Calculated properties

DD-r2SCANH gives AlInO₂ (space group No. 107) (uniaxially strained by +2% along [110], zero transverse strain) a calculated smallest direct gap of 4.235 eV. HSE06 predicts that BeO2 (space group Pa-3) (+1% biaxial strain in the (001) plane) has a calculated smallest direct gap of 6.720 eV.